HSE06 on r2SCAN geometries gives an O atom (bonded to 2 In and 1 Zn; 3.04 Å from the defect) (the lower in coupling of 2 such) at an O vacancy holding one H (charge +1; as H on metal; the missing O was bonded to 3 In and 1 Zn; nearest metals In at 1.8 Å, In at 2.5 Å, In at 2.8 Å, In at 2.9 Å and Zn at 3.0 Å) in low-density non-crystalline InGaZnO4 (mass density 5.53 g/cm³) (remark: such values missed their lab check; a learned potential made the glass) a ¹⁷O QCC (C_Q) of 5.59 MHz.